Computed values

Compound & Space group & Functional & Remark & Heat of formation [eV/atom] \\
\hline
Fe$_2$Co$_4$PbSi & R$\bar{3}$m & DFT (PBE) & - & -0.02 \\
ordered SnS$_{0.5}$Se$_{0.5}$ & P2$_1$/c & revPBE+SOC & doubtful: it includes the strain energy of another functional's geometry & -0.34 \\